Simulation summary

[PET-OMAD-S (machine-learned potential)] trigonal Hf₃Zr₂VN₆ (P3m1, No. 156): wavenumber of the lowest-lying optical phonon at the Brillouin zone centre (negative if imaginary) = 58.52 cm⁻¹
[rVV10] triclinic C₁₄H₁₄N₄O₆ (P1̄, No. 2), +3% [100] uniaxial strain (remark: without LO-TO splitting): maximum zone-center phonon frequency (no LO-TO splitting) = 3320 cm⁻¹